O vacancy near the amorphous Al2O3/β-Ga2O3(-201) interface, 6.0 Å into the β-Ga2O3 from interface 2, at a site bonded to 4 Ga by TASK (remark: one site in one model; a metastable level in HSE06; the same calculation in HSE06 missed its lab check) => defect transition energy (+2/+1) measured upward from the top of the β-Ga2O3 valence band 3.61 eV, defect transition energy (+1/0) measured upward from the top of the β-Ga2O3 valence band 1.84 eV